Computed values

At the PBE+D3(BJ) level, MoSSe in P63mc ((0001) biaxial strain, ε = +1.6%) shows a strain energy of 6.726 meV per atom and a mean biaxial stress (tension positive) of 3.782 GPa.
At the GGA-PBEsol level, ordered Si0.5Ge0.5O2 in Cmmm shows a calculated energy band gap of 2.66 eV.
According to GGA-PBE, BaSrHf2O6 in P4/mmm ((001) biaxial strain, ε = -1%) has an ε_⊥ (normal to the (001) plane) of 0.474 %.
According to GGA-PBEsol, one-dimensional long-period superstructure PdCu3 in P4/mmm has a density of states within about 0.4 eV of the Fermi energy of 0.299 states/eV per atom.
According to HSE06@PBE, Sn8S3Se3Te2 in Pm (-3% uniaxial deformation along [100]) has a calculated minimum direct band gap of 0.800 eV.
According to PBE+rVV10L+U, CdMnTi2O6 in R-3 (R-3 order with 0% unlike pairs) (remark: not the ground state; doubtful: it includes the strain energy of another functional's geometry) has an E − E(R3 ordering) of 0.681 meV per atom.
At the r²SCAN level, In5Al3N8 in C2/m (-0.5% biaxial strain in the (010) plane) shows an atomic volume of 11.0 A^3/atom.
According to Tersoff (force field), Ge3Si5 in Amm2 (+3% biaxial strain in the (001) plane) (remark: without LO-TO splitting) has a highest optical phonon frequency at Γ of 481 1/cm.
At the PBE+D3(BJ) level, HfVS4 in P-6m2 ((0001) biaxial strain, ε = +0.8%) shows a lattice parameter along the a axis of 3.368 Å, a lattice parameter c of 11.71 Å, a crystallographic density D_x of 5.167 g/cc, an average nearest-neighbor distance of 2.463 Å, a min. V–1NN distance of 2.410 Å and a d_max from V to its first coordination shell of 2.410 Å.
At the DFT-LDA level, W3MoSe6Te2 in Pmm2 (+5.4% [010]/[001] shear strain) shows a hole eff. mass (directional harmonic avg.) of 0.971 m₀.
At the r²SCAN level, CaF2-type cobalt disilicide (at a pressure of 15 GPa) shows a lattice parameter along the a axis of 5.199 Å, a crystallographic density D_x of 5.441 g/cc, an average nearest-neighbor distance of 2.251 Å, a min. Si–1NN distance of 2.251 Å, a d_max from Si to its first coordination shell of 2.251 Å and a volumetric change of -6.333 %. When CoSi2 (Fm-3m) at ambient pressure is measured, the density is 4.96 g/cm³ (X-ray). When CoSi2 (fluorite, Fm-3m) at ambient pressure is measured, a = 5.365 Å (298 K).
According to GGA-PBE, Au2NaClBr2 in P3m1 has a lattice parameter along the a axis of 4.230 Å, a lattice parameter c of 9.500 Å, a crystallographic density D_x of 6.906 g/cc, an average nearest-neighbor distance of 2.804 Å, a min. Au–1NN distance of 2.794 Å and a d_max from Au to its first coordination shell of 2.981 Å.
At the HSE06+D3(BJ) level, LiSbTe2 in R-3m shows a calculated minimum direct band gap of 1.071 eV.
At the CHGNet 0.3.0 (machine-learned potential) level, Ta3Ti2WN6 in P3 ((0001) biaxial strain, ε = -1.2%) shows a strain energy of 3.443 meV per atom and a mean biaxial stress (tension positive) of -4.437 GPa.
At the DFT-LDA level, WMoSe2Te2 in P-6m2 (+2% uniaxial deformation along [11-20]) shows a calculated energy band gap of 0.59 eV.
According to GGA-PBE, Zn2WGeO6 in R3 has a crystallographic density D_x of 6.414 g/cc, an average nearest-neighbor distance of 1.918 Å, a lattice parameter along the a axis of 5.373 Å, a lattice parameter c of 15.01 Å and an average W-site bond length (6 nearest neighbors) of 1.987 Å.